[r2SCAN+rVV10] WTeS (space group No. 58): mass density = 8.72 g/cm³, E_compound − E_competing phases = 30 meV per atom, E_coh per atom = 5.14 eV/atom
[r2SCAN+rVV10] MoTaSn4Cd6Ag12Te12Se12 (space group No. 5) (remark: the magnetic order is undecided): maximum on-site magnetic moment = 1.27 Bohr magnetons, volume magnetization μ0M = 0.01 T, magnetic energy difference ΔE = E_other − EFM (lowest-energy other order) = -3 meV per magnetic atom
[PBEsol] Ni4ScSi (space group No. 65): volume = 12.4 Å³ per atom
[r2SCAN+U] Mn2Co2Mg3O8 (space group No. 12): calculated Eg = 1.41 eV
[RPBE] Pt56IrCo15 (space group No. 8), (001) face, slab: large: DFT-RPBE H2O adsorption energy = -0.19 eV, DFT-RPBE NH3 adsorption energy = -0.91 eV, E_ads(H2O) − E_ads(NH3) (RPBE) = 0.73 eV
[r2SCAN+rVV10] Ta2SrN4 (space group No. 63): net magnetic moment μ = 0.00 μB/atom
[r2SCAN] WTa2C3 (space group No. 166), (01-12) face: γ_surf = 2.39 J m-2
[r2SCAN] V2Gd2O2Se3 (space group No. 156), point defect v_V⁰, vanadium-rich environment: defect formation energy = 1.79 eV
[r2SCAN+rVV10] PdCo2Te6 (space group No. 162): exfoliation energy (E_exf) = 38.7 meV Å⁻²
[HSEsol] NiPb15S32 (space group No. 79): net magnetic moment μ = 0.00 μB/atom
[r2SCAN+rVV10] Ge2WO2F6 (space group No. 7), (11-2) face (remark: perhaps lowered by a distortion): γ_surf = 0.30 J m-2
[r2SCAN] Mo3TiC4 (space group No. 164), (10-10) face: γ_surf = 2.36 J m-2
[r2SCAN] Ge2NbN2 (space group No. 194): formation energy per atom = -0.03 eV/atom
[r2SCANh] Ca5V3O13 (space group P63/m): maximum on-site magnetic moment = 0.89 Bohr magnetons, volume magnetization μ0M = 0.00 T, magnetic energy difference ΔE = E_other − EFM (lowest-energy other order) = -12 meV per magnetic atom